{"formula": "short-circuited SrRuO3/PbTiO3/SrRuO3 (001) capacitor with a tetragonal P4mm film and RuO2-terminated electrodes", "case": "17 cation planes thick, ending in PbO, cubic perovskite SrRuO3 strained to fit the film, abrupt single-domain model, with Ba in place of all the outermost cations at its top interface, polarized toward the top interface", "xc": "r²SCAN+rVV10", "remark": "not checked against measurements", "out-of-plane strain in the film's middle (relative to the bulk at the same in-plane lattice) [%]": -4.0, "mean out-of-plane polar cation-anion offset in the bulk [Å]": 0.41}
{"formula": "the aqueous cleavage of the Si-H bond of Si(OSiH3)3-H (a cluster model of silicon's native oxide) by water", "case": "3 further explicit waters, in pure water, associative path", "xc": "PBE0-D3(BJ)/SMD//B3LYP-D4", "remark": "this method missed its lab check; the change with temperature is unreliable", "log10 of the Eyring rate per bond in s⁻¹ (80 °C, in pure water)": -3.9, "log10 of the Eyring rate per bond in s⁻¹ (160 °C, in pure water)": -2.5}